## SiO2 on (11-20) 4H-SiC, C atom (bonded to 4 Si at 1.86 to 1.90 Å; 3.2 Å from the defect's centre; 6.8 Å into the 4H-SiC from the other interface) at Si on C's site (charge 0; 6.8 Å into the 4H-SiC from the interface) in a stack
DFT-HSE06 results
remark: one small model of the interface
intrinsic-atomic-orbital (IAO) charge of C (ground state): -1.04 e